Simulation summary

Within r2SCAN, a neutral vacancy on the O sublattice in cuprite-type Ag2O [Pn-3m] (48-atom simulation cell, Ag-rich chemical potentials) is found to have a ΔE_f of 0.29 eV. Within MACE-MPA-0 (machine-learned potential), a neutral Se interstitial in CdSnSeTe [R3m] (28-atom cell, from the pure elements) is found to have a ΔE_f of 0.98 eV. Within LDA, a neutral vacancy on the Si sublattice in Co3NiSi8 [Pm-3m] (24-atom cell, chemical potentials of the pure elements) (remark: doubtful: it includes the strain energy of another functional's geometry) is found to have a ΔE_f of 2.90 eV. A neutral vacancy on the N sublattice (next to 3 Ti and 3 Zr) in ZrTi2N3 [P-3m1] (24-atom cell, chemical potentials of the pure elements) was studied in PBEsol, where its ΔE_f equals 3.20 eV.